Sr$_{2}$SiGeO$_{6}$ (P2$_{1}$, No. 4); MS0; calculated E$_{gap}$ 4.53 eV
Cu$_{2}$ZnBr$_{4}$ (P$\bar{4}$2m, No. 111), at 4.5 GPa; GFN1-xTB (tight binding) (remark: doubtful: it relaxed to a cell whose proportions differ from the given one's by over 8%); calculated E$_{gap}$ 2.84 eV
BaSbH (R3m, No. 160); HSE06; calculated E$_{gap}$ 0.93 eV
Nb$_{2}$CSb MAX phase (P6$_{3}$/mmc, No. 194); HSE06; calculated E$_{gap}$ 0.00 eV
In$_{3}$BP$_{3}$Sb (Amm2, No. 38); PBEsol; calculated E$_{gap}$ 0.30 eV
ordered Hf$_{0.5}$Ti$_{0.5}$O$_{2}$ (P2/c, No. 13); r2SCAN; calculated E$_{gap}$ 3.31 eV; vs measured: Hf0.5Ti0.5O2 (orthorhombic, Pbcn): optical gap 3.42 eV (film, as deposited, indirect allowed transition, XPS Hf:Ti 0.48:0.52, optical absorption)
zinc monosulfide (P3m1, No. 156); LC-ωPBE; calculated E$_{gap}$ 8.38 eV; vs measured: ZnS (zincblende, F-43m): band gap 3.7 eV (300 K)
Sr$_{3}$Ag$_{2}$Mg$_{2}$P$_{4}$ (P$\bar{3}$m1, No. 164), +1% biaxial strain in the (10-10) plane; CAM-B3LYP; calculated E$_{gap}$ 3.32 eV
BeZnGe$_{2}$As$_{4}$ (I$\bar{4}$2m, No. 121); HSE06; calculated E$_{gap}$ 0.46 eV
LiZnPSe$_{4}$ (I$\bar{4}$, No. 82); HSE06; calculated E$_{gap}$ 2.71 eV
YPdHgGe$_{2}$ (I$\bar{4}$m2, No. 119); r²SCAN+SOC; calculated E$_{gap}$ 0.00 eV
BaCaBiF (P4/nmm); HSE06; calculated E$_{gap}$ 1.54 eV
Nb3Rh (Pm-3n), -1% uniaxial strain along [110]; HSE06; calculated E$_{gap}$ 0.00 eV; vs measured: unstrained Nb3Rh (A15, Pm-3n): band gap 0 eV (a metal, no gap)
CoMoCu (P4/nmm, No. 129); HSE06; calculated E$_{gap}$ 0.00 eV
Hg2Cd3S5 (R3m), on the lattice of Hg2Zn3S5; r2SCAN; calculated E$_{gap}$ 0.92 eV
LaRhPoO$_{6}$ (P312, No. 149); PBEsol; calculated E$_{gap}$ 0.40 eV
K$_{2}$Ag$_{2}$Cd$_{2}$SeS$_{3}$ (P1, No. 1); HSE06; calculated E$_{gap}$ 2.81 eV
MgO (P42/mnm); LDA; calculated E$_{gap}$ 3.55 eV; vs measured: MgO (NaCl type, Fm-3m): band gap 8.0 eV
Ti$_{2}$ZrC$_{3}$ (Immm, No. 71), on the lattice of Ti2VC3; HISS; calculated E$_{gap}$ 0.00 eV
Cs$_{2}$KZrOH$_{5}$ (I4mm, No. 107), -1% uniaxial strain along [100]; TASK; calculated E$_{gap}$ 3.37 eV
zinc-blende indium monophosphide; HSE06; calculated E$_{gap}$ 1.37 eV; vs measured: band gap 1.29 eV (zincblende, 300 K)
Ca$_{2}$MgO$_{3}$ (Immm, No. 71), at 3 GPa; HSE06; calculated E$_{gap}$ 5.89 eV
Ca$_{2}$Pb$_{3}$O$_{8}$ (C2/m, No. 12), at 15 GPa; HSE06; calculated E$_{gap}$ 2.86 eV
ZrGeO4 (I-4m2); HSE06; calculated E$_{gap}$ 4.76 eV